{"formula": "P-3m1 TiTe2(0001) on P-3m1 CaMg2N2(0001)", "xc": "r2SCAN+rVV10 with HSE06 band edges", "remark": "this method failed a lab check: a barrier's change between two metals on one substrate", "electron barrier [eV]": 2.84, "hole barrier [eV]": 0.47}
{"formula": "TiSi₂(001) (Fddd) grown on Ta₂O₅(100) (C2/c)", "xc": "r2SCAN+rVV10", "shortest distance across [Å]": 1.79, "interface dipole [eV]": -1.25}
{"formula": "Be(0001) (P6₃/mmc) grown on Sc₅Si₃(0001) (P6₃/mcm)", "xc": "r2SCAN+rVV10", "work of separation [J/m²]": 2.47, "shortest distance across [Å]": 2.35, "contact potential [eV]": 1.21}
{"formula": "Bi deposited on Cd₂SeTe(110)", "xc": "r²SCAN", "interface energy [J/m²]": 0.43}